an I4/mmm K₂MgH₄(001)/P6₃mc CdS(101̄0) stack was studied in r2SCAN+rVV10, where its separation work equals 0.596 J m-2, its minimum interfacial distance equals 1.91 Å and its interfacial dipole energy equals -3.15 eV.
Within r2SCAN+rVV10, Fm-3m Pt(111) on Immm LiC(101) (remark: this method failed a lab check: work of separation) is found to have a separation work of 1.40 J m-2.
Within r2SCAN+rVV10, R-3m SnSb2Te4(0001) on P-3m1 Ag2BaS2(0001) is found to have a separation work of 0.534 J m-2, a minimum interfacial distance of 2.84 Å and an interfacial dipole energy of -0.448 eV.
Within r2SCAN+rVV10, Fm-3m Pt(110) on Pa-3 PdSb2(110), fit 2 is found to have a separation work of 3.37 J m-2, a minimum interfacial distance of 2.53 Å and a Φ(film) − Φ(substrate) of 0.873 eV.
Within r2SCAN+rVV10, a R3̄m SnSb₂Te₄(0001)/P6₃22 BaAl₂O₄(0001) stack is found to have a separation work of 0.396 J m-2, a minimum interfacial distance of 2.94 Å and an interfacial dipole energy of -0.588 eV.
P63/mmc Zn(0001) on Fm-3m Cu(100), fit 3 was studied in r2SCAN+rVV10, where its separation work equals 2.27 J m-2, its minimum interfacial distance equals 2.43 Å and its Φ(film) − Φ(substrate) equals -0.363 eV.
Within r2SCAN+rVV10, a P6/mmm YB₂(101̄1)/I4/mmm Na₂HgO₂(001) stack, fit 2 (remark: this method failed a lab check: work of separation) is found to have a separation work of 1.81 J m-2.
Within r2SCAN+rVV10, C2/m Ga4GeO8(20-1) on Fdd2 Ba3P4(010) is found to have a separation work of 1.13 J m-2, a minimum interfacial distance of 2.41 Å and an interfacial dipole energy of 2.70 eV.
Within r2SCAN+rVV10, an I4₁/amd Sn(110)/P4/nmm TaMoN(001) stack is found to have a separation work of 1.33 J m-2, a minimum interfacial distance of 2.97 Å and a Φ(film) − Φ(substrate) of 1.83 eV.
a P6/mmm LaGa₂(0001)/I4/mcm KInTe₂(100) stack was studied in r2SCAN+rVV10 (remark: this method failed a lab check: work of separation), where its separation work equals 1.76 J m-2.
Within r2SCAN+rVV10, a P3̄m1 NiTe₂(0001)/I4̄2d ZnCN₂(110) stack (remark: this method failed a lab check: work of separation) is found to have a separation work of 0.365 J m-2.
I-4 Ni3P(100) on Fm-3m LuS(100) was studied in r2SCAN+rVV10, where its separation work equals 2.82 J m-2, its minimum interfacial distance equals 2.22 Å and its Φ(film) − Φ(substrate) equals 2.38 eV.
a Pnna GeAsSe(001)/I222 Ag₂BaSnS₄(001) stack was studied in r2SCAN+rVV10, where its separation work equals 0.263 J m-2, its minimum interfacial distance equals 2.96 Å and its interfacial dipole energy equals -0.237 eV.
P63/mmc Ti2InN(0001) on P63/mmc Ru(0001) was studied in r2SCAN+rVV10, where its separation work equals 5.75 J m-2, its minimum interfacial distance equals 2.45 Å and its Φ(film) − Φ(substrate) equals -0.224 eV.
Within r2SCAN+rVV10, a Fm3̄m Au(110)/Fm3̄m Cs₂PtCl₆(110) stack (remark: this method failed a lab check: work of separation) is found to have a separation work of 0.411 J m-2.
Fm-3m NbN(100) on R-3m RbLaO2(0001) was studied in r2SCAN+rVV10 (remark: this method failed a lab check: work of separation), where its separation work equals 0.268 J m-2.